DFT results

| crystal | symmetry | system | theory | remark | result |
|---|---|---|---|---|---|
| In2TeSe | R-3m | neutral Te vacancy, 28-atom cell, from the pure elements | rVV10 | doubtful: it includes the strain energy of another functional's geometry | E_f 0.73 eV |
| CoAuIn3 | P3m1 | (11-20) surface, 4.5 Å film | PBEsol | - | surface energy γ 0.91 J/m^2 |
| Sc3O | R-3c | (10-10) surface, 8.1 Å film | LDA | - | electronic DOS in a window of about ±0.2 eV centered on the Fermi energy 1.276 states/eV per atom |
| YPtP | P-6m2 | Sc_Y, 1 of 12 replaced | SevenNet-0 (machine-learned potential) | - | ΔE_sub 0.38 eV |
| Mo6PtGa | Pm-3 | Vac_Pt^0, relative to the pure elements, supercell of 32 atoms | PET-MAD-S 1.6 (machine-learned potential) | - | E_f 4.08 eV |
| RhPd | - | (0001) film, about 9 Å thick ({0001} on the underlying hexagonal axes), with Au for the outermost Pd | r2SCAN | - | electron work function 5.14 eV |
| RbPO2H2 | Pnma | Se_O, 1 of 16 replaced | r2SCAN | - | average distance from the dopant site to its nearest neighbor 2.121 Å; per-atom volume change ΔV/V0 4.499 % |
| NbMo2CrC2 | P3m1 | Ta_Nb, 1 of 4 replaced | HSE06 | doubtful: the average over energy may be far from the value at the Fermi level itself, and can even change the other way | electronic DOS in a window of about ±0.4 eV centered on the Fermi energy 0.375 states/eV per atom |
| LaRhAsF | P4/nmm | (100) surface, 12.0 Å film | PBEsol | - | surface energy γ 1.08 J/m^2 |
| Sn3S4Te2 | C2/m | - | rVV10 | - | ΔEf -0.31 eV per atom |
| Ca2Pd2Au3 | C2/m | - | r²SCAN+SOC | - | ΔEf -0.69 eV per atom |
| Ba2Sr7 | P-31m | neutral H interstitial, 27-atom cell | r2SCAN | - | displacement d_max of the most displaced host atom 0.147 Å |